Calculations on GaN:Lu (16.7 cat%), layered hexagonal structure with the layers fixed flat (in-plane lattice fixed to that of wurtzite (0001) at +3% biaxial strain, one Ga40Lu8N48 special quasirandom structure) with HSE06 on r²SCAN+rVV10 geometries (remark: this method missed its lab check) yield a calculated band gap (counting any defect levels) of 2.51 eV.